Task: estimate the r²SCAN result for Mg4MnAu5 (space group P4/mmm).
Answer: G 35.0 GPa, modulus of elasticity in tension 93.8 GPa, Poisson's ratio 0.34, density 10.9 g cm⁻³, K 97.2 GPa and universal elastic anisotropy (A_U) 2.4

Q: What does r²SCAN give for UFe2Si2 (space group #139)?
A: The G is 36.7 GPa, the modulus of elasticity in tension is 100 GPa, the Poisson's ratio is 0.36, the density is 8.63 g cm⁻³, the K is 123 GPa and the universal elastic anisotropy (A_U) is 8.9.

Q: What does r2SCAN+rVV10 give for La3YP4 (space group #65)?
A: The G is 51.5 GPa, the modulus of elasticity in tension is 127 GPa, the Poisson's ratio is 0.24, the density is 4.94 g cm⁻³, the K is 80.5 GPa and the universal elastic anisotropy (A_U) is 0.57.

Q: What does r²SCAN give for Ti2TaZn (space group P4/mmm)?
A: The G is 43.1 GPa, the modulus of elasticity in tension is 115 GPa, the Poisson's ratio is 0.34, the density is 8.46 g cm⁻³, the K is 120 GPa and the universal elastic anisotropy (A_U) is 2.3.

Task: estimate the r2SCAN+U result for MgMn2(BO3)2 (space group R-3).
Answer: G 60.3 GPa, modulus of elasticity in tension 158 GPa, Poisson's ratio 0.31, density 3.88 g cm⁻³, K 131 GPa and universal elastic anisotropy (A_U) 2.1

Q: What does r²SCAN give for Sc2MgRh4Al (space group #123)?
A: The G is 76.7 GPa, the modulus of elasticity in tension is 198 GPa, the Poisson's ratio is 0.29, the density is 7.55 g cm⁻³, the K is 158 GPa and the universal elastic anisotropy (A_U) is 0.02.

Task: estimate the r2SCAN+rVV10 result for CrMoSe4 (space group #187).
Answer: G 22.7 GPa, modulus of elasticity in tension 57.9 GPa, Poisson's ratio 0.27, density 6.23 g cm⁻³, K 31.7 GPa and universal elastic anisotropy (A_U) 6.6

Task: estimate the r²SCAN result for NbVMo3 (space group Cmcm).
Answer: G 88.4 GPa, modulus of elasticity in tension 236 GPa, Poisson's ratio 0.33, density 9.24 g cm⁻³, K 238 GPa and universal elastic anisotropy (A_U) 0.71

Q: What does r²SCAN give for ErNiSn (space group Pnma)?
A: The G is 47.3 GPa, the modulus of elasticity in tension is 123 GPa, the Poisson's ratio is 0.30, the density is 9.70 g cm⁻³, the K is 101 GPa and the universal elastic anisotropy (A_U) is 0.42.

Task: estimate the r²SCAN result for Sr2Fe2Si2C (space group #12).
Answer: G 42.9 GPa, modulus of elasticity in tension 101 GPa, Poisson's ratio 0.18, density 4.48 g cm⁻³, K 51.5 GPa and universal elastic anisotropy (A_U) 0.77

Task: estimate the r²SCAN result for Ba2Ir2In3Sn (space group #8).
Answer: G 28.9 GPa, modulus of elasticity in tension 73.7 GPa, Poisson's ratio 0.28, density 8.80 g cm⁻³, K 49.5 GPa and universal elastic anisotropy (A_U) 1.0

Q: What does r2SCAN+U give for Ni2CoSbO6 (space group #1)?
A: The G is 84.7 GPa, the modulus of elasticity in tension is 222 GPa, the Poisson's ratio is 0.31, the density is 6.30 g cm⁻³, the K is 194 GPa and the universal elastic anisotropy (A_U) is 0.04.

Task: estimate the r2SCAN+rVV10 result for C5H4N2O5Pb (space group #14).
Answer: G 12.8 GPa, modulus of elasticity in tension 32.8 GPa, Poisson's ratio 0.28, density 3.50 g cm⁻³, K 20.5 GPa and universal elastic anisotropy (A_U) 2.6

Task: estimate the r²SCAN result for Hf2Co5GaB2 (space group P4/mbm).
Answer: G 116 GPa, modulus of elasticity in tension 294 GPa, Poisson's ratio 0.27, density 11 g cm⁻³, K 213 GPa and universal elastic anisotropy (A_U) 0.41

Task: estimate the r²SCAN result for Hf2CuSi4 (space group #63).
Answer: G 100 GPa, modulus of elasticity in tension 242 GPa, Poisson's ratio 0.21, density 8.15 g cm⁻³, K 138 GPa and universal elastic anisotropy (A_U) 0.41

Q: What does r2SCAN+rVV10 give for Sr4GaSb4 (space group #137)?
A: The G is 17.2 GPa, the modulus of elasticity in tension is 44.7 GPa, the Poisson's ratio is 0.30, the density is 4.86 g cm⁻³, the K is 38.0 GPa and the universal elastic anisotropy (A_U) is 1.2.

Q: What does r²SCAN give for Y3TiGa12 (space group #123)?
A: The G is 38.6 GPa, the modulus of elasticity in tension is 99.4 GPa, the Poisson's ratio is 0.29, the density is 6.57 g cm⁻³, the K is 78.2 GPa and the universal elastic anisotropy (A_U) is 0.03.

Q: What does r2SCAN+rVV10 give for LaSb3Se6 (space group #11)?
A: The G is 12.8 GPa, the modulus of elasticity in tension is 33.7 GPa, the Poisson's ratio is 0.32, the density is 5.64 g cm⁻³, the K is 28.8 GPa and the universal elastic anisotropy (A_U) is 2.8.

Task: estimate the r²SCAN result for SrMn6Ge6 (space group #65).
Answer: G 39.1 GPa, modulus of elasticity in tension 96.8 GPa, Poisson's ratio 0.24, density 6.43 g cm⁻³, K 56.2 GPa and universal elastic anisotropy (A_U) 1.1

Task: estimate the r²SCAN result for Zr6BCl14 (space group #64).
Answer: G 16.0 GPa, modulus of elasticity in tension 39.4 GPa, Poisson's ratio 0.23, density 3.30 g cm⁻³, K 24.0 GPa and universal elastic anisotropy (A_U) 0.69

Task: estimate the r²SCAN result for CaAuGaAl (space group C2/m).
Answer: G 47.3 GPa, modulus of elasticity in tension 118 GPa, Poisson's ratio 0.25, density 7.03 g cm⁻³, K 75.5 GPa and universal elastic anisotropy (A_U) 0.41

Task: estimate the r2SCAN+rVV10 result for SnGeOF2 (space group #12).
Answer: G 14.4 GPa, modulus of elasticity in tension 35.2 GPa, Poisson's ratio 0.22, density 4.78 g cm⁻³, K 19.2 GPa and universal elastic anisotropy (A_U) 1.1

Task: estimate the r²SCAN result for PdCrTe3 (space group #148).
Answer: G 19.8 GPa, modulus of elasticity in tension 53.8 GPa, Poisson's ratio 0.36, density 7.22 g cm⁻³, K 62.5 GPa and universal elastic anisotropy (A_U) 0.57

Task: estimate the r²SCAN result for YPdAl4 (space group #63).
Answer: G 56.6 GPa, modulus of elasticity in tension 142 GPa, Poisson's ratio 0.26, density 4.60 g cm⁻³, K 97.3 GPa and universal elastic anisotropy (A_U) 0.32